Calculated properties

Y3Cu4Si4 in Immm, r2SCAN structure, axes a < b < c by PBEsol + Boltzmann transport with a constant mean free path (remark: the same calculation in r2SCAN missed its lab check; so anisotropic that a polycrystal's value can lie far from the mean) → ordinary R_H at 295 K (H ∥ a, low-field limit, negative if electron-like) 7.20 ×10⁻¹⁰ m³/C, ordinary low-field Hall coefficient R_H for B ∥ b at 295 K (negative for electrons) 4.35 ×10⁻¹⁰ m³/C, ordinary Hall resistivity per unit field ρ_H/B at 295 K for weak B along c (negative for electron-like conduction) 12.0 ×10⁻¹⁰ m³/C, direction-averaged ordinary low-field Hall coefficient R_H at 295 K (negative for electrons) 7.84 ×10⁻¹⁰ m³/C
HfOsSi in Ima2, geometry optimized at the r²SCAN level, axis convention c < a < b by HSE06 + Boltzmann transport with a constant mean free path (remark: the same calculation in r2SCAN missed its lab check; so anisotropic that a polycrystal's value can lie far from the mean) → ordinary R_H at 295 K (H ∥ a, low-field limit, negative if electron-like) 12.2 ×10⁻¹⁰ m³/C, ordinary low-field Hall coefficient R_H for B ∥ b at 295 K (negative for electrons) 8.07 ×10⁻¹⁰ m³/C, ordinary Hall resistivity per unit field ρ_H/B at 295 K for weak B along c (negative for electron-like conduction) -4.99 ×10⁻¹⁰ m³/C, direction-averaged ordinary low-field Hall coefficient R_H at 295 K (negative for electrons) 5.10 ×10⁻¹⁰ m³/C
Ca2Ag7 in Cmcm, structure optimized with r2SCAN, axes chosen so that c > a > b by PBEsol + Boltzmann transport with a constant mean free path (remark: the same calculation in r2SCAN missed its lab check) → ordinary R_H at 295 K (H ∥ a, low-field limit, negative if electron-like) 4.84 ×10⁻¹⁰ m³/C, ordinary low-field Hall coefficient R_H for B ∥ b at 295 K (negative for electrons) 1.80 ×10⁻¹⁰ m³/C, ordinary Hall resistivity per unit field ρ_H/B at 295 K for weak B along c (negative for electron-like conduction) 5.21 ×10⁻¹⁰ m³/C, direction-averaged ordinary low-field Hall coefficient R_H at 295 K (negative for electrons) 3.95 ×10⁻¹⁰ m³/C
MgPt5As in P4/mmm, r2SCAN structure by r2SCAN + spin-orbit coupling + Boltzmann transport with a constant mean free path (remark: the same calculation in r2SCAN missed its lab check) → ordinary R_H at 295 K (H ∥ a, low-field limit, negative if electron-like) 6.12 ×10⁻¹⁰ m³/C, ordinary Hall resistivity per unit field ρ_H/B at 295 K for weak B along c (negative for electron-like conduction) 2.33 ×10⁻¹⁰ m³/C, direction-averaged ordinary low-field Hall coefficient R_H at 295 K (negative for electrons) 4.86 ×10⁻¹⁰ m³/C